{"formula": "KCd4Sb3", "sg": "P4/mmm, No. 123", "xc": "MACE-MPA-0 (machine-learned potential)", "remark": "without LO-TO splitting", "highest Γ-point phonon frequency [cm-1]": 133}
{"formula": "Ir4Ru", "sg": "I4/m", "xc": "r²SCAN", "volume per atom [Å³ per atom]": 14.1}
{"formula": "1T-SnSe2", "case": "+0.75% [1-100] uniaxial strain", "xc": "HSE06+D3(BJ)", "calculated smallest direct gap [eV]": 1.851, "lab value": "unstrained SnSe2 (CdI2 type, P-3m1): smallest direct gap 1.97 eV (single crystal, 77 K, allowed direct transitions, optical absorption edge)"}
{"formula": "Sc2HfZnN", "sg": "P4/mmm", "xc": "r²SCAN", "calculated VBM–CBM gap [eV]": 0.00}
{"formula": "WO3", "sg": "P21/c, No. 14", "case": "shear strain of +2.4% between the [001] and [010] directions", "xc": "GGA-PBEsol", "strain energy per atom [meV atom⁻¹]": 1.026, "shear stress [GPa]": 0.738}
{"formula": "ordered Ga0.2Al0.8As", "sg": "Imm2, No. 44", "xc": "r²SCAN", "formation energy [eV/atom]": -0.60}
{"formula": "SnSi4C5", "sg": "P3m1", "xc": "GGA-PBEsol", "static dielectric constant": 11.2}
{"formula": "RuCu2Ag", "sg": "F-43m, No. 216", "xc": "HSE", "net spin moment [μB/atom]": 0.54}